Computed values

| Compound | System | Theory | Remark | Quadrupole coupling C_Q of ¹⁷O [MHz] |
|---|---|---|---|---|
| amorphous indium gallium zinc oxide with an atomic ratio of In:Ga:Zn = 5:1:6 | O atom (bonded to 2 In and 2 Zn; 3.20 Å from the defect) at an O vacancy (charge +2; the missing O was bonded to 3 In and 1 Zn; nearest metals In at 2.4 Å, In at 2.5 Å, Zn at 2.7 Å, In at 2.9 Å and Zn at 3.1 Å) | HSE06 on r2SCAN geometries | such values missed their lab check; a learned potential made the glass | -2.79 |